| crystal | space group | system | theory | remark | magnetic moment per atom [Bohr magnetons per atom] | experiment |
|---|---|---|---|---|---|---|
| AgFe2SbTe4 | Aem2 | +2.4% biaxial strain in the (001) plane, other dimensions held | DFT-PBEsol | - | 0.03 | - |
| Mn4Fe2PbAs | P-4m2, #115 | - | DFT-r2SCAN | - | 2.01 | - |
| MnAu2Ag6 | P-1, #2 | -1% axial strain in the [100] direction | DFT-PBEsol | - | 0.47 | - |
| NiCo6In | P4/mmm | on the lattice of NiCo6Al | DFT-HSE06 | - | 1.39 | - |
| HMnOI | Pmc21 | - | DFT-r2SCAN | - | 0.00 | - |
| CoCd | P6/mmm, #191 | parallel spin alignment | DFT (LDA) | - | 0.62 | - |
| SrB2MnO6 | R-3, #148 | parallel spin alignment | WC | - | 0.30 | - |
| UO2Br | Cmcm, #63 | +2.4% strain along the [100] axis, no transverse cell relaxation | vdW-DF2 | - | 0.25 | - |
| Fe2Co5Ni | I4/mmm, #139 | -1% axial strain in the [001] direction | DFT-PBEsol | - | 1.68 | - |
| HfMnCoPt | Pmmm, #47 | ε_biax = +0.5% in the (001) plane | DFT-r2SCAN | - | 1.00 | - |
| CrCo2Sn | Fm-3m, #225 | using the CrRh2Sn cell parameters | PBEsol+SOC | - | 1.02 | - |
| BaCo2Si | P63/mmc, #194 | ε_biax = -3.6% in the (0001) plane, all other strains zero | HSE12 | - | 0.90 | - |
| HfTi2VO8 | C222 | - | DFT-HSE06 | - | 0.08 | - |
| Pb2Cr3As2O2 | I-4m2, #119 | ε_biax = -3% in the (001) plane | DFT (LDA) | - | 0.35 | - |
| ordered MnClBr0.5I0.5 | Cm, #8 | up-up-down spin configuration | optB86b-vdW+U | - | 0.56 | - |
| Ti2CrN3 | I4/mmm, #139 | ε_biax = -0.75% in the (001) plane | DFT-PBEsol | - | 0.32 | - |
| TaWV2Se8 | Imm2 | spins ferromagnetic | r2SCAN+D3(BJ) | - | 0.17 | - |
| Cr5Ir | P4/mmm, #123 | - | DFT-r2SCAN | doubtful | 0.51 | - |
| CuFeBr2I2 | P1, #1 | ε_biax = +2% in the (010) plane, all other strains zero | DFT-r2SCAN | - | 0.00 | - |
| MnNi2Sb | P4/mmm, #123 | - | SOGGA11 | - | 0.00 | MnNi2Sb (Fm-3m): saturation moment per atom = 0.825 μB |
| Sr3Ru2O7 | I4/mmm | -2.4% biaxial strain in the (001) plane | DFT-PBEsol | - | 0.11 | - |
| Cr4FeAl5 | P4/mmm, #123 | using the Ti4FeAl5 cell parameters | DFT-PBEsol | - | 1.20 | - |
| MoCo5 | Cmmm, #65 | - | BEEF-vdW | - | 0.86 | - |
| Sr2CoZnO2S2 | P3m1, #156 | using the Sr2CoZnO2Se2 cell parameters | DFT (LDA) | - | 0.38 | - |